Calculated properties

compound & space group & case & method & remark & result \\
\hline
Sn₃Ge₃S₃TeSe₂ & Cm, #8 & - & PET-MAD-S 1.6 (machine-learned potential) & - & transverse speed of sound in a polycrystal 1.898 km/s; elastic Debye temperature 211.3 K \\
KLuO₂ & R3̄m, #166 & - & SevenNet-l3i5 (machine-learned potential) & - & volume 15.5 Å³ per atom \\
GaAlSb₂ & I4̄2d, #122 & - & mBEEF & - & formation energy -0.24 eV per atom \\
BaPt₃Ga₄ & P4/mmm, #123 & - & GGA-PBEsol & - & density of states within about 0.2 eV of the Fermi level 0.469 states/eV per atom; shear modulus (Hill average) 23.75 GPa; Young's modulus (Hill average) 66.14 GPa; elastic constant C11 145.7 GPa; elastic constant C12 67.84 GPa; elastic constant C13 89.70 GPa \\
RbNaCdTe₂ & I4̄m2, #119 & - & SevenNet-0+D3(BJ) (machine-learned potential) & - & formation energy -0.80 eV per atom \\
post-aragonite SrCO3 & Pmmn & - & DD-r2SCANH & - & computed smallest direct gap 8.634 eV \\
TiNbVW & F4̄3m, #216 & +1.5% biaxial strain in the (001) plane & r²SCAN & - & density 9.682 g/cm³; mean distance to the nearest neighbour 2.756 Å; shortest distance from V to its first shell of neighbours 2.756 Å; longest distance from V to its first shell of neighbours 2.756 Å; strain normal to the (001) plane -1.636 % \\
InAl₇N₅AsP₂ & Pm, #6 & +2% uniaxial strain along [010], other dimensions held & GW (G₀W₀@HSE06) & - & computed smallest direct gap 1.124 eV \\
CaAuAl₆ & P4/mmm, #123 & - & MACE-MPA-0 (machine-learned potential) & - & elastic constant C44 37.00 GPa; Poisson's ratio (Hill average) 0.302; longitudinal speed of sound in a polycrystal 5.222 km/s; transverse speed of sound in a polycrystal 2.781 km/s; elastic Debye temperature 340.7 K \\
Pt₂AgCu & P4mm, #99 & - & EAM (force field) & - & bulk modulus 171 GPa \\
MnGeN2 & P63/mmc & - & PET-OMat-S (machine-learned potential) & - & volume 10.9 Å³ per atom \\
Ba₂SiGeO₆ & Fm3̄m, #225 & - & r²SCAN & doubtful & hole mass (harmonic mean over directions) 1.017 m_e \\